Calculated properties

Calculations on Co5Ga4Al in P4/mmm with DFT-PBEsol (remark: without LO-TO splitting) yield a highest phonon wavenumber at q = 0 (without LO–TO splitting) of 369 cm⁻¹.

With MS-PBEl, we obtain for a neutral Y vacancy (next to 3 As, 1 S and 2 Te) in Y6As3TeS2 in C2/m (36-atom cell) a density of states N(E) averaged over approximately E_F ± 0.4 eV of 0.275 states/eV per atom.

Calculations on the (010) surface of InSn3Bi in P21/m (8.0 Å film) with DFT (LDA) (remark: doubtful: the cells may differ in a second way, such as a distortion that only some of them made, so their differences needn't come from the stated change) yield a work function of 4.34 eV.

With optB88-vdW, we obtain for calcium substituting for lanthanum in La₄Sn₃ in I4̄3d (6.25% Ca-doped) (remark: doubtful) a density of states N(E) averaged over approximately E_F ± 0.4 eV of 0.717 states/eV per atom.

With DFT-r2SCAN, we obtain for titanium substituting for tantalum in CoTa₃ in Pm3̄n (substituted fraction x = 1/24) a substitution energy of -0.22 eV.

With rSCAN, we obtain for a neutral nickel antisite on the niobium site in NbNi₂ in I4/mmm (27-atom simulation cell, Ni-rich chemical potentials) (remark: doubtful: it includes the strain energy of another functional's geometry) a defect formation enthalpy ΔH_f of 0.52 eV.

With r2SCAN+D3(BJ), we obtain for ordered In₀.₂₅Al₀.₇₅Te₀.₅S₀.₅ in Cm an atomic volume of 27.0 Å^3/atom.

Calculations on silver substituting for cadmium (site 1 of 2) in BeCdMg₂S₄ in R3m (substituted fraction x = 1/6) with DFT-PBEsol (remark: doubtful: the moment doesn't fit the electron count, so bands are partly filled on this k-mesh) yield a net spin magnetic moment per cell of 0.524 μB and a maximum atom-resolved spin moment of 0.092 μB.

Calculations on neutral interstitial lanthanum in Ca₆LaTe₈ in I4/mmm (simulation box of 30 atoms) with DFT-HSE06 yield a density of states N(E) averaged over approximately E_F ± 0.4 eV of 0.145 states/eV per atom.

With rev-vdW-DF2, we obtain for the (010) surface plane of PRuSe in P2₁/c (5.9 Å thick) (remark: doubtful: it includes the strain energy of another functional's geometry) a surface energy γ of 1.43 J m⁻².

With DFT-r2SCAN, we obtain for neutral interstitial nitrogen in InNi₆V in P4/mmm (simulation box of 32 atoms) a greatest distance moved by any host atom of 0.168 Å.

Calculations on lead substituting for tin in thoreaulite (O₆SnTa₂) (substituted fraction x = 1/4) with DFT-HSE06 yield a calculated widest DOS gap near the Fermi level E_F of 3.270 eV and a calculated E_LUMO − E_HOMO of 3.270 eV.

With PBEsol+D3, we obtain for I₄P₃SbZn₄ in Cm a formation energy per atom of -0.43 eV/atom.

Calculations on the (010) surface plane of TiSi2-type Ge₂Ti (10.7 Å thick) with MACE-MPA-0 (machine-learned potential) yield a surface energy γ of 1.36 J m⁻².

With DFT-PBEsol, we obtain for hafnium substituting for platinum in L12 CrPt₃ (substituted fraction x = 1/24) a density of states N(E) averaged over approximately E_F ± 0.4 eV of 0.975 states/eV per atom, a spin polarization around the Fermi energy of 62.23 % and a maximum atom-resolved spin moment of 2.812 μB.

Calculations on ordered InAs₀.₂₅Sb₀.₇₅ in Pm with DFT-r2SCAN yield a lattice constant a of 7.486 Å, a b lattice parameter of 4.549 Å and a cell parameter along the c axis of 7.875 Å.

With BLYP, we obtain for the (101̄1) surface plane of Al₂Cs₂O₇Sb₂ in P3̄m1 (8.7 Å thick) an ionization potential (IP) of 4.15 eV.

With DFT-HSE06, we obtain for arsenic substituting for antimony in Sb₂Se₅Sn₂ in P3̄m1 (substituted fraction x = 1/8) (remark: doubtful: it includes the strain energy of another functional's geometry) a substitution energy of 0.52 eV.

With DFT-PBEsol, we obtain for the (110) surface of ZrAuGa in Pnma (5.2 Å film) a surface energy γ of 1.67 J m⁻².

With DFT-HSE06, we obtain for ordered Mg₀.₅Zn₀.₅HfPt₂ in R3̄m a calculated electronic band gap of 0.00 eV.

With SevenNet-l3i5 (machine-learned potential), we obtain for gallium substituting for tin in ordered Si₀.₅Sn₀.₅ in Pmna (substituted fraction x = 1/16) a substitution energy of -0.24 eV.

With DFT-PBEsol, we obtain for PdAu3Cu2In3 in P-62m a formation energy per atom of -0.15 eV/atom.

Calculations on neutral interstitial copper in Li₄N₆Si₂Sr₃ in C2/m (45-atom supercell, referenced to the pure elements) with PET-OMat-S (machine-learned potential) yield a defect formation enthalpy ΔH_f of 2.80 eV.

Calculations on the (101̄0) surface plane of Pd₅Sn in R32 (5.5 Å thick) with DFT-r2SCAN yield a surface energy γ of 1.60 J m⁻².